Q: What does PET-OMAD-S (machine-learned potential) give for trigonal Mg2CdPAs (P3m1) (remark: without LO-TO splitting)?
A: The highest zone-center phonon is 298 cm⁻¹.

Q: What does r²SCAN give for tetragonal ordered In0.5Al0.5P0.5Sb0.5 (P-4m2) (lattice parameters set to InAlAsSb values) (remark: without LO-TO splitting)?
A: The highest zone-center phonon is 361 cm⁻¹.

Q: What does MACE-MPA-0 (machine-learned potential) give for monoclinic Hf4AgZnAl6 (C2/m) (remark: without LO-TO splitting)?
A: The highest zone-center phonon is 416 cm⁻¹.

Q: What does DFT-LDA give for MnCl2 (R-3m) (on the lattice of NiCl2) (remark: without LO-TO splitting)?
A: The highest zone-center phonon is 310 cm⁻¹.

Task: estimate the MACE-MPA-0 (machine-learned potential) result for tetragonal Rb6PbO5 (I4mm) (remark: without LO-TO splitting).
Answer: highest zone-center phonon 494 cm⁻¹

Task: estimate the PET-OMat-S (machine-learned potential) result for tetragonal GaSnTe2 (P4/mmm) (remark: without LO-TO splitting).
Answer: highest zone-center phonon 82 cm⁻¹

Q: What does GFN1-xTB (tight binding) give for orthorhombic Si15C (Amm2) (remark: without LO-TO splitting)?
A: The highest zone-center phonon is 545 cm⁻¹.

Task: estimate the PET-MAD-S 1.6 (machine-learned potential) result for PtCu2 (P-3m1) (+1.5% biaxial strain in the (0001) plane, other dimensions held) (remark: without LO-TO splitting).
Answer: highest zone-center phonon 229 cm⁻¹

Q: What does SevenNet-0 (machine-learned potential) give for monoclinic HfGeSi2O8 (Pm) (remark: without LO-TO splitting)?
A: The highest zone-center phonon is 870 cm⁻¹.

Q: What does rev-vdW-DF2 give for rhombohedral CaHfAs2 (R-3m) (remark: without LO-TO splitting)?
A: The highest zone-center phonon is 220 cm⁻¹.

Task: estimate the PET-OMat-S (machine-learned potential) result for HfV2IrO8 (C2/m) (remark: without LO-TO splitting).
Answer: highest zone-center phonon 752 cm⁻¹

Q: What does MACE-MPA-0 (machine-learned potential) give for orthorhombic Ag4CuNiGe2 (Pmm2) (remark: without LO-TO splitting)?
A: The highest zone-center phonon is 177 cm⁻¹.

Task: estimate the PET-OMat-S (machine-learned potential) result for Pb3P2O8 (C2) (remark: without LO-TO splitting).
Answer: highest zone-center phonon 973 cm⁻¹

Q: What does PET-OMat-S (machine-learned potential) give for rock-salt scandium monoantimonide (Fm-3m) (remark: without LO-TO splitting)?
A: The highest zone-center phonon is 198 cm⁻¹.

Task: estimate the DFT-LDA result for Ga2BAs3 (Imm2) (-2% biaxial strain in the (010) plane) (remark: without LO-TO splitting).
Answer: highest zone-center phonon 624 cm⁻¹

Q: What does GFN1-xTB (tight binding) give for trigonal NbW2MoS8 (P3m1) (remark: without LO-TO splitting)?
A: The highest zone-center phonon is 445 cm⁻¹.